Calculated properties

ordered InTe0.25Se0.25S0.5, nanosheet by DFT (r2SCAN) => average electron effective mass 0.23 m_0
Ta2O5 (space group Cm), +1.5% uniaxial strain along [001] by DFT-PBE => average electron effective mass 2.30 m_0
Cu4In3AlO8 (space group P2/m) by DFT-PBEsol => average electron effective mass 0.50 m_0
ordered CdSe0.25Te0.75 (space group P3m1, no. 156) by DFT-PBE => average electron effective mass 0.05 m_0
silica (SiO2) (space group Ima2, no. 46), +2% biaxial strain parallel to (001) by WC => average electron effective mass 1.19 m_0 [measured: SiO2 (amorphous): electron mass = 0.5 m_e (film, tunnelling effective mass, thermally grown thin oxide, Fowler-Nordheim tunnelling)]
GaAl2PAs2 (space group Imm2, no. 44), in the InAl2PAs2 lattice by DFT-PBE => average electron effective mass 0.08 m_0
10H-zinc sulfide, +1.6% equibiaxial strain in (0001), other strain components zero by DFT (LDA) => average electron effective mass 0.16 m_0 [measured: unstrained ZnS (hexagonal (C6v)): electron mass = 0.28 m_e (single crystal)]
WGePbO6 (space group P2), at 1 GPa by DFT-PBEsol => average electron effective mass 1.66 m_0